Computed values

Cd₀.₄₃₇₅Mg₀.₅₆₂₅S₀.₉₃₇₅Se₀.₀₆₂₅/Zn₀.₅Cd₀.₅S₀.₁₂₅Se₀.₆₂₅Te₀.₂₅, coherently strained to (110)-oriented InP by HSE06 + SOC → electron barrier from the first layer into the second -0.279 eV, hole barrier from the first layer into the second -1.21 eV, calculated first layer's gap 2.94 eV, calculated second layer's gap 1.45 eV
Ga₀.₂₅Al₀.₇₅As/Al₀.₈₇₅In₀.₁₂₅As, coherently strained to (001)-oriented GaAs by HSE06 + SOC → electron barrier from the first layer into the second -0.106 eV, hole barrier from the first layer into the second 0.0142 eV, calculated first layer's gap 1.96 eV, calculated second layer's gap 1.87 eV
BiScO₃/PbZrO₃, coherently strained to (001)-oriented LaInO₃ by a dielectric-dependent hybrid + SOC (remark: this method failed a lab check: barrier for electrons) → electron barrier from the first layer into the second 0.342 eV
GaP/GaAs, coherently strained to (110)-oriented GaAs₀.₂₅P₀.₇₅ by HSE06 + SOC → electron barrier from the first layer into the second -0.127 eV, hole barrier from the first layer into the second -0.680 eV, calculated first layer's gap 2.17 eV, calculated second layer's gap 1.36 eV
Ge₀.₃₇₅Si₀.₆₂₅/Si, coherently strained to (110)-oriented Si by HSE06 + SOC → electron barrier from the first layer into the second -0.0807 eV, hole barrier from the first layer into the second 0.408 eV, calculated first layer's gap 0.795 eV, calculated second layer's gap 1.12 eV
Ga₀.₉₃₇₅In₀.₀₆₂₅As/AlAs, coherently strained to (001)-oriented GaAs by HSE06 + SOC → electron barrier from the first layer into the second 0.169 eV, hole barrier from the first layer into the second 0.611 eV, calculated first layer's gap 1.19 eV, calculated second layer's gap 1.97 eV
β-Al1.25In0.25Ga0.5O3/β-Al0.5Ga1.5O3 on β-Al1.5Ga0.5O3(−201) by a dielectric-dependent hybrid + SOC → electron barrier from the first layer into the second -0.339 eV, calculated first layer's gap 6.08 eV, calculated second layer's gap 5.75 eV
Zn₀.₇₅Mg₀.₂₅S₀.₆₂₅Te₀.₃₇₅/Hg₀.₅Zn₀.₄₃₇₅Mg₀.₀₆₂₅S, coherently strained to (110)-oriented MgS by HSE06 + SOC → electron barrier from the first layer into the second -1.30 eV, hole barrier from the first layer into the second 0.601 eV, calculated first layer's gap 2.33 eV, calculated second layer's gap 1.63 eV
Si/Ge₀.₅₃₁₂₅Si₀.₄₆₈₇₅, coherently strained to (001)-oriented Si by HSE06 + SOC → electron barrier from the first layer into the second 0.186 eV, hole barrier from the first layer into the second -0.550 eV, calculated first layer's gap 1.12 eV, calculated second layer's gap 0.758 eV
In0.0625Al0.8125Ga0.125As0.9375Sb0.0625/GaAs on AlAs0.9375Sb0.0625(001) by HSE06 + SOC → electron barrier from the first layer into the second -0.281 eV, hole barrier from the first layer into the second -0.376 eV, calculated first layer's gap 1.85 eV, calculated second layer's gap 1.19 eV
Ge0.90625Sn0.09375/Si0.375Ge0.625 on Ge(001) by HSE06 + SOC → electron barrier from the first layer into the second -0.160 eV, hole barrier from the first layer into the second 0.420 eV, calculated first layer's gap 0.459 eV, calculated second layer's gap 0.719 eV
GaP₀.₆₂₅As₀.₃₇₅/GaAs, coherently strained to (110)-oriented GaAs by HSE06 + SOC → electron barrier from the first layer into the second -0.189 eV, hole barrier from the first layer into the second -0.197 eV, calculated first layer's gap 1.69 eV, calculated second layer's gap 1.30 eV
Ga₀.₁₂₅In₀.₈₇₅As/Ga₀.₂₅In₀.₇₅As, coherently strained to (001)-oriented InAs by HSE06 + SOC → electron barrier from the first layer into the second 0.0113 eV, hole barrier from the first layer into the second -0.0420 eV, calculated first layer's gap 0.256 eV, calculated second layer's gap 0.226 eV
GaSb/InAs, coherently strained to (001)-oriented AlP₀.₁₂₅Sb₀.₈₇₅ by HSE06 + SOC → electron barrier from the first layer into the second -0.906 eV, hole barrier from the first layer into the second 0.598 eV, calculated first layer's gap 0.612 eV, calculated second layer's gap 0.304 eV; vs measured: the interface of GaSb with InAs: valence band offset 0.51 eV (GaSb's edge is the higher); the interface of InAs with GaSb: conduction band offset 0.88 eV (GaSb's edge is the higher, 300 K)
In₀.₁₈₇₅Al₀.₁₂₅Ga₀.₆₈₇₅As/In₀.₀₆₂₅Al₀.₈₇₅Ga₀.₀₆₂₅As₀.₈₁₂₅Sb₀.₁₈₇₅, coherently strained to (001)-oriented GaAs by HSE06 + SOC → electron barrier from the first layer into the second 0.174 eV, hole barrier from the first layer into the second 0.0899 eV, calculated first layer's gap 1.23 eV, calculated second layer's gap 1.49 eV
In₀.₄₃₇₅Al₀.₁₈₇₅Ga₀.₃₇₅P/Al₀.₈₁₂₅In₀.₁₈₇₅P, coherently strained to (001)-oriented Al₀.₂₅Ga₀.₇₅P by HSE06 + SOC → electron barrier from the first layer into the second -0.301 eV, hole barrier from the first layer into the second 0.432 eV, calculated first layer's gap 1.95 eV, calculated second layer's gap 2.08 eV
Ga₀.₃₁₂₅Al₀.₆₈₇₅Sb/Ga₀.₁₂₅Al₀.₈₇₅Sb, coherently strained to (001)-oriented GaSb by HSE06 + SOC → electron barrier from the first layer into the second -0.0274 eV, hole barrier from the first layer into the second 0.0860 eV, calculated first layer's gap 1.34 eV, calculated second layer's gap 1.39 eV
Cd₀.₈₇₅Zn₀.₁₂₅Te/MgTe₀.₈₇₅S₀.₁₂₅, coherently strained to (001)-oriented Zn₀.₂₅Cd₀.₇₅Te by HSE06 + SOC → electron barrier from the first layer into the second 0.749 eV, hole barrier from the first layer into the second 0.715 eV, calculated first layer's gap 1.30 eV, calculated second layer's gap 2.77 eV
Ge/Ge₀.₂₈₁₂₅Si₀.₇₁₈₇₅, coherently strained to (001)-oriented Si₀.₀₃Ge₀.₉₇ by HSE06 + SOC → electron barrier from the first layer into the second -0.536 eV, hole barrier from the first layer into the second 0.401 eV, calculated first layer's gap 0.715 eV, calculated second layer's gap 0.579 eV
AlAs/Al₀.₉₃₇₅Ga₀.₀₆₂₅As₀.₆₂₅Sb₀.₃₇₅, coherently strained to (001)-oriented GaAs₀.₇₅Sb₀.₂₅ by HSE06 + SOC → electron barrier from the first layer into the second 0.172 eV, hole barrier from the first layer into the second -0.544 eV, calculated first layer's gap 1.83 eV, calculated second layer's gap 1.46 eV
Ag0.5K0.5NbO3/BaTiO3, coherently strained to (001)-oriented Ag0.5K0.5NbO3 by a dielectric-dependent hybrid + SOC (remark: this method failed a lab check: barrier for electrons) → electron barrier from the first layer into the second 0.419 eV
Si₀.₄₆₈₇₅Ge₀.₄₆₈₇₅Sn₀.₀₆₂₅/Ge₀.₈₄₃₇₅Si₀.₁₅₆₂₅, coherently strained to (001)-oriented Ge by HSE06 + SOC → electron barrier from the first layer into the second 0.236 eV, hole barrier from the first layer into the second -0.169 eV, calculated first layer's gap 0.776 eV, calculated second layer's gap 0.844 eV
Sr₀.₅Ba₀.₅TiO₃/KTaO₃, coherently strained to (001)-oriented K₀.₅Ag₀.₅TaO₃ by a dielectric-dependent hybrid + SOC (remark: this method failed a lab check: barrier for electrons) → electron barrier from the first layer into the second 0.0947 eV
In₀.₃₁₂₅Al₀.₆₈₇₅As₀.₃₇₅P₀.₆₂₅/GaP₀.₁₈₇₅As₀.₈₁₂₅, coherently strained to (001)-oriented GaAs by HSE06 + SOC → electron barrier from the first layer into the second 0.00857 eV, hole barrier from the first layer into the second -0.575 eV, calculated first layer's gap 2.03 eV, calculated second layer's gap 1.46 eV